DFT results

vdW-DF-cx run on BaAl2AuZn (I4mm) (remark: doubtful: it includes the strain energy of another functional's geometry) finished: formation energy = -0.44 eV per atom
r²SCAN+D3(BJ)-ATM run on Li₆NO₅I (F4̄3m) finished: electron effective mass = 0.89 electron masses
PBEsol run on Ga5P4As (Imm2) finished: hole mass (harmonic mean over directions) = 0.206 m_e, shear modulus (Hill average) = 51.01 GPa, Young's modulus (Hill average) = 126.7 GPa, Poisson's ratio (Hill average) = 0.241, Vickers hardness (empirical estimate) = 7.703 GPa
HSE06 run on HfZrMo₂Si₂ (I4mm) finished: computed band gap = 0.00 eV
PBEsol+SOC run on CaRhAs (P6̄m2) (remark: doubtful: it includes the strain energy of another functional's geometry) finished: formation energy = -0.80 eV per atom
PBEsol run on Lu₄C₃ (I4̄3d) finished: electron effective mass = 0.10 electron masses
vdW-DF3-opt2 run on ZrAl₂ (P6/mmm), [11̄00] axis strained uniaxially by -1.5% finished: density of states within about 0.2 eV of the Fermi level = 0.388 states/eV per atom, mean Fermi velocity = 6.277 10⁵ m/s, energy relative to the unstrained cell = 2.109 meV/atom, uniaxial stress, positive in tension = -2.657 GPa
BLYP run on KBrF₂ (P6₃/mmc) finished: bulk modulus = 18 GPa